DFT results

- tetragonal Co4InTi3 (P4/mmm, No. 123): r²SCAN nearest neighbours (Ti–Co) 2.55 Å, nearest neighbours (Co–In) 2.67 Å
- NbCoNiZn (F-43m): r²SCAN nearest neighbours (Co–Zn) 2.57 Å, nearest neighbours (Nb–Co) 2.57 Å, nearest neighbours (Nb–Ni) 2.57 Å